DFT results

We ran PBE+D3(BJ) on a freestanding sheet of TaNbO4 (Cm, #8) (layer count 2) and found that its E_vac − EF is 6.88 eV.

When the (1 1 1) facet of L12 Ru3Nb (6.7 Å thick) is calculated with DFT-PBE, the density of electronic states g(E) within roughly 0.2 eV on either side of the Fermi level is 1.336 states/eV per atom.